In2Ga3Al2N7 (Cm), neutral N vacancy (next to 3 Ga and 1 In), 42-atom cell, from the pure elements; vdW-DF-cx (remark: doubtful: it includes the strain energy of another functional's geometry); formation enthalpy 3.35 eV
Y2TaNbSi2 (P-4m2), neutral H interstitial, 24-atom cell, from the pure elements; SevenNet-l3i5 (machine-learned potential); formation enthalpy -0.65 eV
Zr4AuN3 (P6_3/mmc), neutral v_{Zr} (6-fold site), vs. pure elements, 48 atoms/cell; r2SCAN; formation enthalpy 3.51 eV
Y6As5Bi (C2/m), neutral H_{i}, vs. pure elements, 36 atoms/cell; LDA (remark: doubtful: it includes the strain energy of another functional's geometry); formation enthalpy 0.65 eV
La6GeBi2Te3 (C2/m), neutral Bi_{i}, vs. pure elements, 36 atoms/cell; r2SCAN; formation enthalpy 1.84 eV
La3In3Ga (P-1), neutral v_{La} (8-fold site), vs. pure elements, 28 atoms/cell; r2SCAN+SOC (remark: doubtful: it includes the strain energy of another functional's geometry); formation enthalpy 2.91 eV
TiNbV (P4/nmm), neutral O interstitial, 24-atom cell, from the pure elements; PBEsol; formation enthalpy -2.95 eV
Rb2PdF2Cl2 (Cmmm), neutral Cl_{i}, vs. pure elements, 28 atoms/cell; HSE06 (remark: doubtful: it includes the strain energy of another functional's geometry); formation enthalpy 1.12 eV
Cu7P (Fm-3m), neutral v_{P}, supercell size: 32 atoms, chemical potential limit: Cu-rich; PBEsol; formation enthalpy 1.08 eV
Au3SnSb2 (I4/mmm), neutral Sb-on-Au antisite (next to 5 Sb and 1 Sn), 30-atom cell, from the pure elements; PBEsol; formation enthalpy 0.26 eV
BaSrZnAs2 (Cmc2_1), neutral v_{As} (8-fold site), vs. pure elements, 30 atoms/cell; vdW-DF-C09 (remark: doubtful: it includes the strain energy of another functional's geometry); formation enthalpy 3.73 eV
In3Ga5As8 (P1), neutral v_{As} (site 7 of 8), vs. pure elements, 32 atoms/cell; SG4 (remark: doubtful: it includes the strain energy of another functional's geometry); formation enthalpy 3.03 eV